First-principles data

HgZn2S3, (11-20) film, about 8 Å thick (on the ordered crystal's own axes) by DFT-HSE06 -> E_vac − E_CBM 3.84 eV